Mn2Fe3Al3 in Immm by PBEsol+DMFT → long-time d-shell moment in the paramagnet (maximum over sites) 0.619 μ_B, largest instantaneous d-shell moment m_inst 2.119 μ_B, mass enhancement m*/m 1.586
orthorhombic KCuS in Pnma, cadmium atom occupying a copper lattice site (Cd_Cu), 1/8 substitution by HSE → energy of substitution 1.6 eV
monoclinic Al6PAs2Sb3 in Cm by GGA-PBEsol → me* 0.34 m_0
trigonal ordered Ga0.5Al0.5As in P3m1, tin atom occupying a gallium lattice site (Sn_Ga) (site 1 of 3), 1/12 substitution by HSE (remark: doubtful) → calculated largest eigenvalue gap in the neighborhood of the Fermi level 1.140 eV, total magnetization of the cell 0.000 μ_B, largest single-site spin moment (m_max) 0.000 μ_B
cubic ordered TaPtAl0.75In0.25 in P-43m by r²SCAN → bulk modulus K 186 GPa
In5Al3Sb8 in Cm, neutral Sb interstitial, 48-atom cell by GGA-PBEsol → largest displacement magnitude among host-lattice atoms 1.582 Å
orthorhombic Hf3TaNi2 in Fmm2, (110) facet, 4.4 Å slab by BEEF-vdW → vacuum work function 4.0 eV
MgLuNO in P4/mmm by HSE → bulk modulus K 169 GPa